Computed values

Crystal  System  Functional  Remark  Defect-induced change in the average initial-state 1s binding energy of the same oxygen atoms within 4 Å of the defect (mean across 24 sites) [eV]  ΔBE(O 1s) (initial state, with defect minus without for the same atoms, mean over O at r ≤ 4 Å from the defect, min over 24 sites) [eV]  Initial-state O 1s BE shift (avg. over O within 4 Å of the defect vs. same atoms without it, max. of 24 sites) [eV]
a-InGaZnO4 (cooling rate 270 K/ps)  O vacancy holding one H (charge +1)  DFT (r2SCAN)  not checked against measurements; a learned potential made the glass; without the cell's charged background, about 0.2 eV higher per unit of positive charge; with the core hole its sign may differ; some sites include a lasting rearrangement of the glass  0.11  -0.24  0.34